1. defect chalcopyrite ZnIn2Te4(100)/cubic RbF(100) stack: r2SCAN+rVV10 with HSE06 band edges valence-band offset (ZnIn2Te4 minus RbF) 1.99 eV, conduction-band offset (ZnIn2Te4 minus RbF) -4.31 eV
2. face-centered cubic Al(111) with an orthorhombic Cu2GeTe3(101) overlayer: r2SCAN+rVV10 work of interfacial separation 1.22 J m-2, d_min (film–substrate) 2.50 angstrom, contact potential difference 0.563 eV
3. cubic InP(110) with a cubic SrCl2(111) overlayer, coincidence cell 3: r2SCAN+rVV10 work of interfacial separation 0.347 J m-2, d_min (film–substrate) 2.70 angstrom, interface dipole -0.441 eV
4. cubic BAs(110) with a monoclinic La2SiO5(010) overlayer: r2SCAN+rVV10 work of interfacial separation 0.740 J m-2, d_min (film–substrate) 1.43 angstrom, interface dipole -1.40 eV
5. Pnma GeSe(100) on R-3c Al2O3(01-12): r2SCAN+rVV10 with HSE06 band edges valence-band offset (GeSe minus Al2O3) 3.43 eV, conduction-band offset (GeSe minus Al2O3) -3.43 eV
6. Pna21 BiInO3(100) on Fd-3m MgAl2O4(110): r2SCAN+rVV10 work of interfacial separation 2.59 J m-2, d_min (film–substrate) 1.82 angstrom, interface dipole -0.264 eV
7. cuprite Cu2O(111) with a rhombohedral B6As(0001) overlayer: r2SCAN+rVV10 work of interfacial separation 2.96 J m-2, d_min (film–substrate) 1.45 angstrom, interface dipole 0.870 eV
8. cubic C(110) with a cubic GaSb(110) overlayer: r2SCAN+rVV10 d_min (film–substrate) 1.98 angstrom